First-principles data

Crystal	Space group	Case	Theory	Remark	Result
Cu2GeTe3	Imm2	elements: metals	r2SCAN+rVV10	-	lowest antisite pair formation energy 0.96 eV
orthorhombic Si2Se	No. 63	-	optB86b-vdW	-	net magnetization 0.0 μB per atom
orthorhombic Al6Cu5	No. 71	-	RPBE	-	ΔE_N (RPBE) -0.11 eV
trigonal NdLi3P2	No. 164	-	DFT-HSE06	4f moments left out	net magnetization 0.0 μB per atom
tetragonal InNi6Te2	No. 107	-	DFT-r2SCAN	-	cell volume per atom 15 Å3/atom
monoclinic AlBaBO4	No. 5	-	DFT-r2SCAN	-	high-frequency dielectric constant ε∞ (r2SCAN) 2.65
orthorhombic IrVHf	No. 63	(112) face	DFT-r2SCAN	-	work function φ 4.0 eV
TbNi2In	Pmma	-	DFT-r2SCAN	-	shear modulus of elasticity 47 GPa; E-modulus 123 GPa
trigonal InZnON	No. 156	-	r2SCAN+rVV10	-	ρ 6.34 g cm⁻³; E_compound − E_competing phases 62 meV atom⁻¹; cohesive energy (E_coh) 3.84 eV per atom
tetragonal GaCo8	No. 139	j: 1.1, double counting: fixed, kelvin: 600	r2SCAN+DMFT at 600 K with J = 1.1 eV and a fixed double counting, paramagnetic	-	DMFT-calculated electronic gap of the paramagnet 0.0 eV
tetragonal CoThSi3	No. 107	(112) face, treated as non-magnetic	DFT-r2SCAN	-	E_surf 1.4 J/m2
monoclinic MnCd7Cu16Si8S32	No. 8	-	DFT-HSE06	-	cell volume per atom 19 Å3/atom